First-principles data

Calculations on SiS [Cmc21] with vdW-DF3-opt2 yield a density of states N(E) averaged over approximately EF ± 0.4 eV of 0.046 states/eV per atom.

Calculations on Hf2 Ni1 [I4/mcm, #140] with LDA yield a density of states N(E) averaged over approximately EF ± 0.4 eV of 1.026 states/eV per atom.

With LDA, we obtain for Al1 Ce1 Ni1 Si3 [Cmcm, #63] (remark: doubtful: the average over energy may be far from the value at the Fermi level itself, and can even change the other way) a density of states N(E) averaged over approximately EF ± 0.4 eV of 0.944 states/eV per atom.

With GGA-PBEsol, we obtain for S incorporated on the I sublattice (S_{I}) (site 2 of 2) in Eu1 I4 La1 [C2/c, #15] (1 of 16 replaced) (remark: doubtful) a density of states N(E) averaged over approximately EF ± 0.4 eV of 0.426 states/eV per atom and a spin polarisation in the vicinity of the Fermi level of 63.24 %.

Calculations on Au4 Ti1 [C2/m, #12] with HSE yield a density of states N(E) averaged over approximately EF ± 0.4 eV of 0.464 states/eV per atom.

Calculations on Pd incorporated on the vanadium sublattice (Pd_{V}) in pyrochlore Y₂V₂O₇ (1 of 8 replaced) with optB88-vdW yield a density of states N(E) averaged over approximately EF ± 0.4 eV of 0.410 states/eV per atom, a spin polarisation in the vicinity of the Fermi level of 84.24 %, a M_tot per cell of 6.919 μB and a maximum local spin moment of 0.976 μB.

With LDA, we obtain for Ti2MoC3 [Pnma] a density of states N(E) averaged over approximately EF ± 0.4 eV of 0.346 states/eV per atom.

Calculations on a neutral Fe-on-Pd antisite (Fe_{Pd}) (next to 12 Pd) in Fe1 Pd7 [Fm3̄m, #225] (32-site supercell) with HSE yield a density of states N(E) averaged over approximately EF ± 0.4 eV of 0.447 states/eV per atom, a spin polarisation in the vicinity of the Fermi level of -56.06 %, a M_tot per cell of 27.02 μB and a maximum local spin moment of 3.838 μB.

Calculations on Au3 Ca2 Ga4 In1 [P4̄m2, #115] with HSE yield a density of states N(E) averaged over approximately EF ± 0.4 eV of 0.360 states/eV per atom.

With AM05, we obtain for anti-ThCr2Si2-type La₂BiO₂ a density of states N(E) averaged over approximately EF ± 0.4 eV of 0.171 states/eV per atom.

With r²SCAN, we obtain for a neutral Fe vacancy defect (Vac_{Fe}) (site 6 of 6) in Fe14 Ga1 Mn1 [Cmmm, #65] (32-site supercell) a density of states N(E) averaged over approximately EF ± 0.4 eV of 0.730 states/eV per atom, a spin polarisation in the vicinity of the Fermi level of -54.82 %, a M_tot per cell of 77.68 μB and a maximum local spin moment of 3.453 μB.

With HSE, we obtain for Sn substituting for Ga (site 2 of 2) in D022 HfGa3 [I4/mmm] (1 in 27) a density of states N(E) averaged over approximately EF ± 0.4 eV of 0.213 states/eV per atom.

Calculations on a neutral Cr-on-Ni antisite (Cr_{Ni}) in Cr2 Ni1 Te4 [I4₁/amd, #141] (28-site supercell) with LDA yield a density of states N(E) averaged over approximately EF ± 0.4 eV of 0.519 states/eV per atom, a spin polarisation in the vicinity of the Fermi level of 28.74 %, a M_tot per cell of 24.87 μB and a maximum local spin moment of 3.868 μB.

With r²SCAN, we obtain for Ag3 As1 Se4 [P4̄3m, #215] a density of states N(E) averaged over approximately EF ± 0.4 eV of 0.387 states/eV per atom.

With vdW-DF2, we obtain for Hg incorporated on the Al sublattice (Hg_{Al}) (site 1 of 2) in Al3 Ba2 [P1̄, #2] (1 of 18 replaced) a density of states N(E) averaged over approximately EF ± 0.4 eV of 0.626 states/eV per atom.

Calculations on Ag incorporated on the Ni sublattice (Ag_{Ni}) (site 1 of 4) in Fe1 Ni7 [P6̄m2, #187] (14.3% Ag doping) with r²SCAN yield a density of states N(E) averaged over approximately EF ± 0.4 eV of 1.083 states/eV per atom, a spin polarisation in the vicinity of the Fermi level of -73.18 %, a M_tot per cell of 7.036 μB and a maximum local spin moment of 2.886 μB.

With SG4, we obtain for Cd substituting for Ga (site 1 of 2) in Ag2Ga3Al6 [R-3m] (1 in 12) a density of states N(E) averaged over approximately EF ± 0.4 eV of 0.351 states/eV per atom.

Calculations on Ag1 Ge2 Hf1 [P4/nmm, #129] with r²SCAN yield a density of states N(E) averaged over approximately EF ± 0.4 eV of 0.379 states/eV per atom.

With GGA-PBEsol, we obtain for a neutral Mo-on-Ru antisite (Mo_{Ru}) (next to 6 Ru, 4 Ta and 4 W) in Mo1 Ru5 Ta2 W2 [P2/m, #10] (30-site supercell) a density of states N(E) averaged over approximately EF ± 0.4 eV of 0.546 states/eV per atom.

Calculations on Pd incorporated on the Pt sublattice (Pd_{Pt}) in Al3 Au1 Pt2 Zr3 [P31m, #157] (1 of 6 replaced) with mBEEF yield a density of states N(E) averaged over approximately EF ± 0.4 eV of 0.508 states/eV per atom.

Calculations on Ag2Cu5Al5 [P3m1] with HISS yield a density of states N(E) averaged over approximately EF ± 0.4 eV of 0.249 states/eV per atom.

Calculations on Pb incorporated on the Al sublattice (Pb_{Al}) (13-fold site) in Al3 Fe1 Mn2 [P4/mmm, #123] (1 of 12 replaced) with HISS yield a density of states N(E) averaged over approximately EF ± 0.4 eV of 0.275 states/eV per atom, a spin polarisation in the vicinity of the Fermi level of -45.58 %, a M_tot per cell of 31.96 μB and a maximum local spin moment of 3.900 μB.

Calculations on a neutral Ti-on-Nb antisite (site 1 of 3) in Ti4Nb3 [P21/m] (28-atom cell) with r²SCAN yield a density of states N(E) averaged over approximately EF ± 0.4 eV of 1.422 states/eV per atom.

With GGA-PBEsol, we obtain for a neutral Y-on-Sn antisite (Y_{Sn}) (9-fold site) in La2 O2 Sn3 Y4 [I4/mmm, #139] (33-site supercell) a density of states N(E) averaged over approximately EF ± 0.4 eV of 0.576 states/eV per atom.